Crystal  Space group  System  Theory  Remark  Result
Ni$_{4}$W(101) surface  I4/m  thickness t = 11.9 Å  DFT-PBEsol  -  work function 4.86 eV
Mo3Ir  Pm-3n  Zn substituting for Ir, 1 in 8  vdW-DF  -  density of states within about 0.4 eV of the Fermi level 1.028 states/eV per atom
Cd$_{3}$MgSTe$_{3}$  P3m1  -  DFT (r2SCAN)  -  hole mass (harmonic mean over directions) 0.311 m_e
Al$_{4}$BaO$_{8}$Sr  Imm2  Va$_\text{O}^{0}$ center (site 3 of 3), vs. pure elements, 28 atoms/cell  TM  doubtful: it includes the strain energy of another functional's geometry  formation energy 6.19 eV